Calculated properties

We ran r2SCAN shifted to the HSE06 gap on EuGa3(BO3)4 (C2) and found that its optical absorption edge at 1 μm⁻¹ (direct transitions only) is 2.86 eV, its calculated E_onset − Eg is 0.06 eV, its optical absorption edge at 10 μm⁻¹ (direct transitions only) is 2.92 eV, its linear absorption coefficient (direct transitions, 589 nm) is 0.00 per μm and its ideal solar cell efficiency for a 0.5 μm thick absorber with direct absorption only is 6.1 %.
When BaOsO4Br (#12) is calculated with r2SCAN+rVV10, the ΔE_hull is 97 meV atom⁻¹, the cohesive energy is 5.05 eV/atom, the density ρ is 5.03 g/cc and the heat of formation with spin-orbit effects included is -1.660 eV/atom.
We ran r2SCAN meta-GGA on Rb4BeH6 (#8) and found that its atomic volume is 22 Å³ per atom.
We ran r2SCAN meta-GGA on Au4GeP10 (#160) and found that its unscreened Drude plasma frequency ħω_p is 2.06 eV, its minimum unscreened ħω_p over polarizations is 1.93 eV, its ħω of the lowest plasmon is 18.84 eV, its absorptance averaged over the solar spectrum in the opaque limit is 58 %, its T_vis of a 10 nm film is 29 % and its width of the hyperbolic region is 0.00 eV.